Computed values

1. monoclinic HfO2 [P21/c], N on O's site next to interstitial H, on the O site with 3 Hf neighbours at a mean 2.08 Å, net spin 1 μB at charge +1 and 0 μB at charge 0: r2SCAN meta-GGA (remark: one charge is never the lowest (negative U); from an extrapolated curve; such barriers missed their lab check, and real ones can be far lower) Marcus electron-capture barrier, q = +1 2.06 eV